Calculated properties

[r2SCAN] tetragonal Sc2AgAu (space group P4/mmm): bare plasma frequency ωpl = 5.36 eV, r.m.s. Fermi speed = 5.79 ×10⁵ m/s, λ × ρ0 = 10.2 ×10⁻¹⁶ Ω m², minimum unscreened plasma frequency = 5.30 eV, plasma frequency along the direction where it is highest = 5.39 eV, best-axis ρλ = 10.1 ×10⁻¹⁶ Ω m²
[r2SCAN+rVV10] anti-Th3P4-type La4Sb3: bare plasma frequency ωpl = 2.07 eV, r.m.s. Fermi speed = 2.15 ×10⁵ m/s, λ × ρ0 = 25.8 ×10⁻¹⁶ Ω m²
[r2SCAN] monoclinic Ca8PtZn2 (space group C2/m): bare plasma frequency ωpl = 2.67 eV, r.m.s. Fermi speed = 2.85 ×10⁵ m/s, λ × ρ0 = 21.8 ×10⁻¹⁶ Ω m², minimum unscreened plasma frequency = 2.52 eV, plasma frequency along the direction where it is highest = 2.83 eV, best-axis ρλ = 18.9 ×10⁻¹⁶ Ω m²
[r2SCAN] NiRh3Zn2 (space group Cmmm): bare plasma frequency ωpl = 4.97 eV, r.m.s. Fermi speed = 5.06 ×10⁵ m/s, λ × ρ0 = 11.3 ×10⁻¹⁶ Ω m², minimum unscreened plasma frequency = 4.58 eV, plasma frequency along the direction where it is highest = 5.28 eV, best-axis ρλ = 10.2 ×10⁻¹⁶ Ω m²
[r2SCAN] cubic Ba2IrAgZn6 (space group Fm-3m): bare plasma frequency ωpl = 2.02 eV, r.m.s. Fermi speed = 3.04 ×10⁵ m/s, λ × ρ0 = 45.0 ×10⁻¹⁶ Ω m²
[r2SCAN] Ag3Zn2 (space group C2/c): bare plasma frequency ωpl = 7.91 eV, r.m.s. Fermi speed = 12.3 ×10⁵ m/s, λ × ρ0 = 10.1 ×10⁻¹⁶ Ω m², minimum unscreened plasma frequency = 7.21 eV, plasma frequency along the direction where it is highest = 8.28 eV, best-axis ρλ = 9.41 ×10⁻¹⁶ Ω m²
[r2SCAN] tetragonal Zr2ZnGa9 (space group P4/mmm): bare plasma frequency ωpl = 5.89 eV, r.m.s. Fermi speed = 6.83 ×10⁵ m/s, λ × ρ0 = 10.9 ×10⁻¹⁶ Ω m², minimum unscreened plasma frequency = 5.32 eV, plasma frequency along the direction where it is highest = 6.15 eV, best-axis ρλ = 10.0 ×10⁻¹⁶ Ω m²
[r2SCAN] Sc3Co (space group Immm): bare plasma frequency ωpl = 3.59 eV, r.m.s. Fermi speed = 3.34 ×10⁵ m/s, λ × ρ0 = 13.2 ×10⁻¹⁶ Ω m², minimum unscreened plasma frequency = 3.10 eV, plasma frequency along the direction where it is highest = 3.82 eV, best-axis ρλ = 10.9 ×10⁻¹⁶ Ω m²
[r2SCAN] orthorhombic La2Pd3Ge (space group Fmmm): bare plasma frequency ωpl = 2.61 eV, r.m.s. Fermi speed = 2.88 ×10⁵ m/s, λ × ρ0 = 23.9 ×10⁻¹⁶ Ω m², minimum unscreened plasma frequency = 2.10 eV, plasma frequency along the direction where it is highest = 3.00 eV, best-axis ρλ = 20.3 ×10⁻¹⁶ Ω m²
[r2SCAN] monoclinic La3Ag4Ga2 (space group C2/m): bare plasma frequency ωpl = 3.42 eV, r.m.s. Fermi speed = 3.55 ×10⁵ m/s, λ × ρ0 = 16.9 ×10⁻¹⁶ Ω m², minimum unscreened plasma frequency = 2.85 eV, plasma frequency along the direction where it is highest = 3.92 eV, best-axis ρλ = 13.6 ×10⁻¹⁶ Ω m²
[r2SCAN] monoclinic Ba2ZnGe2 (space group C2/m): bare plasma frequency ωpl = 1.50 eV, r.m.s. Fermi speed = 2.42 ×10⁵ m/s, λ × ρ0 = 60.8 ×10⁻¹⁶ Ω m², minimum unscreened plasma frequency = 1.05 eV, plasma frequency along the direction where it is highest = 1.85 eV, best-axis ρλ = 44.7 ×10⁻¹⁶ Ω m²
[r2SCAN] monoclinic La6AgZn3 (space group P21/m): bare plasma frequency ωpl = 1.76 eV, r.m.s. Fermi speed = 1.91 ×10⁵ m/s, λ × ρ0 = 33.5 ×10⁻¹⁶ Ω m², minimum unscreened plasma frequency = 1.59 eV, plasma frequency along the direction where it is highest = 1.97 eV, best-axis ρλ = 28.3 ×10⁻¹⁶ Ω m²